Simulation summary

tetragonal ordered Hf₀.₅Zr₀.₅O₂ in I4₁/a, under biaxial strain of +2% in the (001) plane | GGA-PBE | CBM effective mass 0.81 m_0